DFT results

Y2Au4GaAl3 (space group P-4m2) | r²SCAN | average volume per atom: 19 A^3/atom
LuCrO4Cl (space group C2/m, #12) | r²SCAN | average volume per atom: 15 A^3/atom
CuOsF6 (space group R-3) | r²SCAN | average volume per atom: 13 A^3/atom
Y7Mg2Co2 (space group Imm2) | r²SCAN | average volume per atom: 27 A^3/atom
Na2BaAg2Sb2 (space group R-3m, #166) | r²SCAN+rVV10 | average volume per atom: 27 A^3/atom
TlCu2SnBr8 (space group P-1, #2) | r²SCAN+rVV10 | average volume per atom: 31 A^3/atom
Cs4KAu5 (space group P4/mmm) | r²SCAN | average volume per atom: 37 A^3/atom
Na5CuF8 (space group Cmmm, #65) | r²SCAN | average volume per atom: 14 A^3/atom
Sr3Rh2Ge7 (space group Cmmm) | r²SCAN | average volume per atom: 21 A^3/atom
W2Mn5SiB2 (space group P4/mbm, #127) | r²SCAN | average volume per atom: 11 A^3/atom
MnRhAu2 (space group I-4m2, #119) | r²SCAN | average volume per atom: 16 A^3/atom
TlAgFeBr4 (space group I-4, #82) | r²SCAN+U+rVV10 | average volume per atom: 33 A^3/atom
LaAc4N5 (space group I4, #79) | r²SCAN | average volume per atom: 21 A^3/atom
Zr2TaZn (space group P4/mmm, #123) | r²SCAN | average volume per atom: 19 A^3/atom
EuGdAgTe3 (space group P21/m) | r²SCAN+rVV10 | average volume per atom: 31 A^3/atom
Li4Zn2SnGe (space group P-4m2, #115) | r²SCAN | average volume per atom: 16 A^3/atom
BaAu4Al (space group C2/m, #12) | r²SCAN | average volume per atom: 23 A^3/atom
Nb5Mo3 (space group P4/mmm) | r²SCAN | average volume per atom: 17 A^3/atom
Cs2RbK3Br6 (space group C2/m, #12) | r²SCAN+rVV10 | average volume per atom: 40 A^3/atom
Rb2CeCl6 (space group P-3m1) | r²SCAN+rVV10 | average volume per atom: 30 A^3/atom
TiPd2CuAu (space group P21/m, #11) | r²SCAN | average volume per atom: 15 A^3/atom
Ca3Ag2In4 (space group C2/m, #12) | r²SCAN | average volume per atom: 26 A^3/atom
Al2VBr8 (space group C2/c, #15) | r²SCAN+U+rVV10 | average volume per atom: 30 A^3/atom
Fe4Ni15Zn (space group P4/mmm) | r²SCAN | average volume per atom: 11 A^3/atom